Simulation summary

harmonic transition-state theory on r2SCAN+rVV10//rev-vdW-DF2 gives the reaction Mo(N(CH3)2)4(NH3)* = Mo(N(CH3)2)4* + NH3* on the β-Mo2N(001) surface terminated by Mo/N (remark: the same calculation in rev-vdW-DF2 missed its lab check on barriers; may include the slab's own magnetism; the program warned about an electronic state; the barrier may be far too high, as the path may not begin at the reactant's lowest pose; no saddle, as the path falls straight to the products; further bonds break past the saddle) a lg(k_rev/s⁻¹) at 300 °C, site-normalised, unit coverages of -1.0.

harmonic transition-state theory on rev-vdW-DF2 gives the reaction Ni(CH3C(CH2)CH3)(tmeda)Cl* → Ni(tmeda)Cl* + CH3C(CH2)CH3* on Al-terminated NiAl(100) (tmeda: tetramethylethylenediamine) (remark: this method missed its lab check on barriers; no saddle, as the path falls straight to the products; a reactant or product has no intact minimum) a lg(k_rev/s⁻¹) at 300 °C, site-normalised, unit coverages of -5.6.

harmonic transition-state theory on RPBE//rev-vdW-DF2 predicts that the reaction Si2H6* → 2 SiH3* on Co/Si-terminated CoSi(100) precovered with 3.4 CH2CHCH2 per nm² (1.17 nm² cell) (remark: the layer rearranges into a higher form than its reference, and a lower one may exist; only an estimate, as no saddle converged) has a lg(k_rev/s⁻¹) at 300 °C, site-normalised, unit coverages of 3.6 and a log10 of the probability of reaction per impinging gas molecule at 300 °C, provided the layer does not block it of -16.2.

harmonic transition-state theory on optB88-vdW//rev-vdW-DF2 predicts that the reaction Al(CH3)3Cl* + Rh(CO)2* → Al(CH3)2Cl* + Rh(CH3)(CO)2* on Rh(100) (remark: the same calculation in rev-vdW-DF2 missed its lab check on barriers; the path may rise further; only an estimate, as no saddle converged; further bonds break past the saddle) has a lg(k_rev/s⁻¹) at 300 °C, site-normalised, unit coverages of 0.6.

harmonic transition-state theory on RPBE//rev-vdW-DF2 predicts that the reaction CH3CH2OH* → CH3CHOH* + H* on Ir(111) precovered with 1.9 (Cp) per nm² (1.61 nm² cell) (remark: the layer has a lower arrangement that the search missed) has a lg(k_rev/s⁻¹) at 300 °C, site-normalised, unit coverages of 8.1.

harmonic transition-state theory on rev-vdW-DF2 predicts that the CH4* → CH3* + H* elementary reaction on Si-terminated NbSi2 ((10-12) facet) with a CH3 precoverage of 7.8 per nm² (supercell area of 1.53 nm²) (remark: this method missed its lab check on clean surfaces' barriers; the surface itself rearranges; the layer rearranges into a higher form than its reference, and a lower one may exist; may include a further rebuilding of the surface) has a lg(k_rev/s⁻¹) at 300 °C, site-normalised, unit coverages of 6.3.

harmonic transition-state theory on rev-vdW-DF2 gives the reaction HCl* → Cl* + H* on Si-terminated Mo3Si(110) precovered with 11.8 N per nm² (1.35 nm² cell) (remark: this method missed its lab check on clean surfaces' barriers; the surface itself rearranges; the layer rearranges into a higher form than its reference, and a lower one may exist; the layer has a lower arrangement that the search missed; counts from the reactant's rearranged layer; the top may be too high, as its layer is in a higher form than the reactant's; may include a further rebuilding of the surface; the barrier may be far too high, as the top wasn't joined to the reactant; no saddle, as the path falls straight to the products) a lg(k_rev/s⁻¹) at 300 °C, site-normalised, unit coverages of -15.9.

harmonic transition-state theory on rev-vdW-DF2 gives the reaction Sc(CH3)Cp2* → ScCp2* + CH3* on Al/Sc-terminated Al3Sc(111) (remark: this method missed its lab check on barriers) a lg(k_rev/s⁻¹) at 300 °C, site-normalised, unit coverages of 9.2.